Calculated properties

compound & space group & method & remark & mixing enthalpy with respect to Fm3̄m PbSe and Fm3̄m PbS [meV atom⁻¹] \\
\hline
Pb₄SeS₃ & #221 & HSE06 hybrid DFT & doubtful: it includes the strain energy of another functional's geometry & 10.47 \\